{"formula": "Mn5B2", "sg": "#15", "case": "uniaxial strain ε = +2% along [010]", "xc": "CHGNet 0.3.0 (machine-learned potential)", "V/N [Å³/atom]": 9.4}
{"formula": "Y6Si2PTe3", "sg": "#12", "case": "+3% (001) biaxial strain", "xc": "SOGGA", "near-Fermi-level density of states (DOS, window half-width ≈ 0.4 eV) [states/eV per atom]": 0.265}
{"formula": "TiRuNi2Ge2", "sg": "P4mm", "xc": "DFT-PBEsol", "minimum optical phonon frequency ω_min at the Γ point (imaginary modes negative) [cm-1]": 79.18}
{"formula": "ZrSnSe4", "sg": "#10", "xc": "vdW-DF", "remark": "doubtful: it includes the strain energy of another functional's geometry", "formation energy per atom [eV atom⁻¹]": -0.79}
{"formula": "Cu3Ga", "sg": "#225", "xc": "HISS", "near-Fermi-level density of states (DOS, window half-width ≈ 0.2 eV) [states/eV per atom]": 0.206, "Fermi-surface average of vF [10⁵ m/s]": 15.30}
{"formula": "Mg2HfZrSb4", "sg": "#10", "xc": "DFT-PBEsol", "V/N [Å³/atom]": 24.9}
{"formula": "Hf2TaSi2", "sg": "#127", "xc": "PET-OMat-S (machine-learned potential)", "elastic stiffness constant C44 [GPa]": 122.8, "VRH Poisson's ratio": 0.238, "speed of sound (longitudinal, polycrystalline) [km/s]": 5.184, "transverse elastic wave velocity in the polycrystal [km/s]": 3.040, "Debye temperature (elastic) [K]": 388.1}
{"formula": "La6Mn2InGaS14", "sg": "#143", "case": "ferromagnetically ordered", "xc": "DFT-PBEsol", "total magnetic moment per atom [μ_B/atom]": 0.42}